Calculated properties

formula; symmetry; theory; remark; result
Ga4Al2P3N3; Pm; PET-OMat-S (machine-learned potential); without LO-TO splitting; highest zone-center phonon frequency 660 cm⁻¹
titanium orthosilicate; P2; rigid-ion Morse (force field); -; volume 16.3 Å³ per atom